Calculated properties

## t-HfO2, neutral hafnium-site vacancy (V_Hf), 48-atom supercell
GGA-PBE results
net spin magnetic moment per cell: 4 Bohr magnetons
maximum atom-resolved spin moment: 0.515 Bohr magnetons

## monoclinic ZnCdMgO3 in Cm, nickel dopant on a zinc site (Ni_Zn), 1 in every 6 substituted
PBEsol+U results
net spin magnetic moment per cell: 2 Bohr magnetons
maximum atom-resolved spin moment: 1.712 Bohr magnetons